crystal & system & theory & remark & binding energy to the surface (negative if bound) [eV] \\
\hline
SiMe2(NMe2)2 adsorbed on bare Ni(111) & coverage 1.20 per nm², intact & rev-vdW-DF2 & the same calculation in r2SCAN+rVV10 missed its lab check & -1.27 \\
ZnMe2 adsorbed on hydroxylated α-Al2O3(0001), with 15.3 bridging OH per nm² & coverage 0.73 per nm², intact & r²SCAN+rVV10 & not checked against measurements & -0.78 \\
AlMe2Cl adsorbate on pristine MgO(100) & coverage 0.71 per nm², intact & r²SCAN+rVV10 & not checked against measurements; counts from the monomer, though the vapour can be largely dimers & -2.30 \\
SiH3(NMe2) adsorbed on bare cubic TaN(100), distorted & coverage 0.65 per nm², intact & r²SCAN+rVV10 & this method missed its lab check; the thin slab distorts; the surface is metastable, as it has a lower form & -2.36 \\